{"formula": "slaked lime", "sg": "P-3m1", "xc": "r2SCAN+rVV10", "calculated direct gap E_g^dir [eV]": 4.91}
{"formula": "CuLi2KO2", "sg": "C2/m", "xc": "r2SCAN", "cell volume per atom [A^3/atom]": 15.2}
{"formula": "Mn2SbI", "sg": "P4mm", "xc": "r2SCAN+rVV10", "max. atomic moment [Bohr magnetons]": 4.20, "magnetisation μ_0M [T]": 0.00, "energy advantage of parallel spin alignment over the best alternative arrangement [meV per magnetic atom]": -258}
{"formula": "NaCd4P3", "sg": "R-3m", "xc": "HSE06", "calculated direct gap E_g^dir [eV]": 0.65}
{"formula": "TlCuC2N2", "sg": "P4/mmm", "xc": "HSE06", "cell volume per atom [A^3/atom]": 22.1}
{"formula": "Tl7O2F3", "sg": "Cm", "xc": "HSE06", "calculated bandgap energy [eV]": 1.42}
{"formula": "KNaSiF6", "sg": "Pna21", "xc": "r2SCAN", "total magnetic moment per atom [μB per atom]": 0.00}
{"formula": "CsRbPd2F6", "sg": "P63/mmc", "xc": "r2SCAN+rVV10", "ρ_calc [g/cm3]": 5.35, "signed distance to the hull of all other phases (positive above) [meV per atom]": 56, "cohesive energy E_c [eV atom⁻¹]": 3.70}
{"formula": "WAg2Te4", "sg": "I-42m", "xc": "r2SCAN+rVV10", "ΔE_f [eV atom⁻¹]": 0.03}
{"formula": "Ba3Sc4O9", "sg": "R-3", "xc": "PBE", "cell volume per atom [A^3/atom]": 14.7}
{"formula": "PdTl2Se2", "sg": "Pbam", "xc": "r2SCAN", "ΔE_f [eV atom⁻¹]": -0.45}
{"formula": "PbTl6I10", "sg": "P-31c", "xc": "r2SCAN+rVV10", "ΔE_f [eV atom⁻¹]": -0.67}
{"formula": "thallium oxalate", "sg": "P2_1/c", "xc": "r2SCAN+rVV10", "total magnetic moment per atom [μB per atom]": 0.00}
{"formula": "FeCu2GeS4", "sg": "P-4m2", "xc": "r2SCAN", "ΔE_f [eV atom⁻¹]": -0.37}
{"formula": "Eu2Pd5Cu", "sg": "P4/mmm", "xc": "r2SCAN", "total magnetic moment per atom [μB per atom]": 0.00}
{"formula": "MgCuGe", "sg": "Pnma", "xc": "PET-MAD corrected by r2SCAN", "volumetric latent heat ρL_f (with ρ of the cold crystal) [kJ/cm³]": 1.59}